1. ordered chalcopyrite zinc tin diphosphide, tin-site tantalum (Ta<sub>Sn</sub>), 1 in 8: DFT (r2SCAN) total spin magnetic moment of the cell 1 Bohr magnetons, largest atomic spin magnetic moment 0.530 Bohr magnetons